| Compound | Space group | System | Theory | Strain normal to the (0001) plane [%] |
|---|---|---|---|---|
| hexagonal ditantalum nitride | P-31m, No. 162 | under biaxial strain of +0.75% in the (0001) plane | r²SCAN | -0.593 |
| Cu<sub>2</sub>SrGeSb<sub>2</sub> | P-3m1, No. 164 | under biaxial strain of +1% in the (0001) plane | r²SCAN | -1.254 |
| GaInP<sub>2</sub> | P3m1, No. 156 | under biaxial strain of -1.5% in the (0001) plane | r²SCAN | 0.665 |
| ZrCu2Sn | P63/mmc | -2.4% biaxial strain in the (0001) plane | r²SCAN | 2.250 |
| Sn5Ge10Pb | P3m1 | -2% biaxial strain in the (0001) plane | r²SCAN | 0.886 |
| VMn3Se6 | R-3 | +0.8% biaxial strain in the (0001) plane | r²SCAN | -0.686 |
| ilmenite-type manganese metagermanate | R-3, No. 148 | under biaxial strain of -0.5% in the (0001) plane | r²SCAN | 0.430 |
| HgCo<sub>2</sub>RhSc<sub>4</sub> | R-3m, No. 166 | under biaxial strain of -1.2% in the (0001) plane | GGA-PBEsol | 1.319 |
| Ru<sub>2</sub>TaZrBa<sub>4</sub>O<sub>12</sub> | R-3m, No. 166 | under biaxial strain of -0.5% in the (0001) plane | r²SCAN | 0.355 |
| Ti<sub>2</sub>SiMoC<sub>4</sub> | P3m1, No. 156 | under biaxial strain of -3% in the (0001) plane | r²SCAN | 2.306 |
| SnGa<sub>5</sub>Ba<sub>5</sub> | P-6m2, No. 187 | under biaxial strain of -2.4% in the (0001) plane | r²SCAN | 1.895 |
| molybdenum phosphide | P6<sub>3</sub>/mmc, No. 194 | under biaxial strain of -2% in the (0001) plane | r²SCAN | 1.414 |
| Sc<sub>5</sub>Ge<sub>3</sub> | P6<sub>3</sub>/mcm, No. 193 | under biaxial strain of -1.5% in the (0001) plane | r²SCAN | 0.743 |
| titanium diselenide | P6<sub>3</sub>mc, No. 186 | under biaxial strain of -2% in the (0001) plane | r²SCAN+D3(BJ) | 1.089 |
| argentous oxide | R-3m, No. 166 | under biaxial strain of +1.2% in the (0001) plane | r²SCAN | -1.354 |
| Bi<sub>4</sub>Cu<sub>2</sub>Mg<sub>2</sub>Ba<sub>3</sub> | P-3m1, No. 164 | under biaxial strain of -1% in the (0001) plane | r²SCAN | 0.670 |
| ZnCd<sub>7</sub>SeTe<sub>7</sub> | R3m, No. 160 | under biaxial strain of +1% in the (0001) plane | r²SCAN | -0.783 |
| Ni<sub>5</sub>Rh<sub>4</sub>Ru | P3m1, No. 156 | under biaxial strain of +1.5% in the (0001) plane | r²SCAN | -1.121 |
| MoCs<sub>2</sub>I<sub>3</sub>Br<sub>3</sub> | P-3m1, No. 164 | under biaxial strain of -1% in the (0001) plane | r²SCAN | 0.436 |
| HfVMo2N4 | P3m1 | -0.5% biaxial strain in the (0001) plane | r²SCAN | 0.284 |
| TiTa5Ge3 | R3 | +0.8% biaxial strain in the (0001) plane | r²SCAN | -0.917 |
| In<sub>2</sub>ScYN<sub>4</sub> | R3m, No. 160 | under biaxial strain of +2% in the (0001) plane | r²SCAN | -1.038 |
| Pt<sub>2</sub>PdSi<sub>4</sub> | R-3m, No. 166 | under biaxial strain of -1.6% in the (0001) plane | r²SCAN | 1.029 |
| Ti<sub>2</sub>HfTe<sub>6</sub> | P-31m, No. 162 | under biaxial strain of +2.4% in the (0001) plane | r²SCAN+D3(BJ) | -1.419 |
| In<sub>9</sub>AgNi<sub>5</sub> | P31m, No. 157 | under biaxial strain of -1% in the (0001) plane | r²SCAN | 0.611 |
| SiBi<sub>4</sub>Se<sub>7</sub> | P-3m1, No. 164 | under biaxial strain of -1.5% in the (0001) plane | r²SCAN+rVV10 | 1.499 |
| rhenium triboride | R-3m, No. 166 | under biaxial strain of +3% in the (0001) plane | r²SCAN | -2.559 |
| Zn<sub>4</sub>CdS<sub>2</sub>Se<sub>3</sub> | R3m, No. 160 | under biaxial strain of +2.4% in the (0001) plane | HSE | -1.663 |
| TaZrHfSe<sub>6</sub> | P3m1, No. 156 | under biaxial strain of +0.5% in the (0001) plane | r²SCAN+D3(BJ) | -0.218 |
| Ir<sub>6</sub>WTa | P-6m2, No. 187 | under biaxial strain of +2% in the (0001) plane | r²SCAN | -1.156 |
| Pt<sub>5</sub>SSe<sub>8</sub>Te | P3m1, No. 156 | under biaxial strain of +2% in the (0001) plane | r²SCAN+D3(BJ) | -4.457 |
| Zn<sub>3</sub>HgS<sub>4</sub> | P3m1, No. 156 | under biaxial strain of -1% in the (0001) plane | r²SCAN | 0.673 |